DFT results

- low-density amorphous InGaZnO4 (4.75 g/cm³), 24 In atoms, quenched structure 4, no defects: r2SCAN (remark: such values missed their lab check, which had only other elements; a learned potential made the glass) absolute indium-115 quadrupolar coupling C_Q averaged over all indium atoms 231 MHz, mean absolute ¹¹⁵In quadrupolar coupling constant C_Q over the 4 sites coordinated by 4 O atoms 258 MHz, mean absolute ¹¹⁵In quadrupolar coupling constant C_Q over the 19 sites coordinated by 5 O atoms 230 MHz